AuNb<sub>5</sub>Ta<sub>2</sub> [#139] by r2SCAN meta-GGA => Im ε<sub>inter</sub> at ħω = 3 eV 18, Im ε<sub>inter</sub> at ħω = 5 eV 13
Sn<sub>4</sub>CuNi<sub>3</sub>Sr<sub>2</sub> [#115] by r2SCAN meta-GGA => Im ε<sub>inter</sub> at ħω = 3 eV 8.0, Im ε<sub>inter</sub> at ħω = 5 eV 6.1